DFT results

compound	symmetry	case	theory	result
monoclinic Li3Ti2O5	C2/m	-	r²SCAN+U	shear modulus G 96 GPa; E 231 GPa
hexagonal SrMg3Cd2	P6/mmm	compare: mixture	PBEsol against the same mixture relaxed again	formation energy with respect to competing phases (PBEsol) 5 meV/atom